First-principles data

[DFT (PBE)] monoclinic MoFeSi2 [P2_1], (100) facet, t_film = 13.9 Å (remark: doubtful: it includes the strain energy of another functional's geometry): surface energy σ = 2.66 J/m^2
[DFT (PBEsol)] monoclinic Ti2SrBaO6 [Cm], point defect Sn_Ti (site 1 of 2), on 1 of 6 sublattice sites (remark: doubtful): ΔE_sub = 4.70 eV
[DFT (LDA)] trigonal NbTaSrBa3O9 [P3m1] (remark: doubtful: it includes the strain energy of another functional's geometry): excess enthalpy over a mechanical mixture of P-3m1 Ba3SrNb2O9 and P-3m1 Ba3SrTa2O9 = -0.117 meV per atom
[DFT (PBEsol)] β-WSi2, (11-20) facet, t_film = 7.6 Å: average nearest-neighbour interatomic distance = 2.520 Å, extent of the slab's atomic coordinates along the surface normal = 7.050 Å, smallest interatomic separation = 2.457 Å
[DFT (r2SCAN)] inverse Heusler CoMn2Si [F-43m], (110) facet, t_film = 6.0 Å: average DOS within approximately ±0.2 eV of the Fermi level = 0.562 states/eV per atom, near-EF spin polarization = -13.23 %, highest spin moment of any atom = 3.563 μB
[DFT (LDA)] rock-salt TiN [Fm-3m], (001) surface, 4.2 Å film: surface energy σ = 1.85 J/m^2
[DFT (LDA)] orthorhombic GeS [Pnma], Br substituting for S, under +1.2% of biaxial strain in the (100) plane, 6.25% Br: calculated largest eigenvalue gap in the neighborhood of the Fermi level = 1.087 eV, calculated energy of the lowest unoccupied state relative to the highest occupied state = 0.000 eV [experiment: undoped GeS (Pnma): band gap = 1.8 eV (300 K)]
[DFT (PBEsol)] pyrite-type NiS2 [Pa-3], point defect Co_Ni, on 1 of 8 sublattice sites: a = 5.504 Å, mean dopant-site bond length (CN = 6) = 2.265 Å, relative change in volume per atom = -0.895 %